We ran RPBE on F at the fcc Rh Σ5 (210)[001] symmetric tilt GB (Γ = 1/0.81 atoms/nm²) (remark: the same calculation in r2SCAN missed its lab check) and found that its solute binding energy at the most stable site relative to a substitutional site in bulk Rh, negative if bound is -1.18 eV.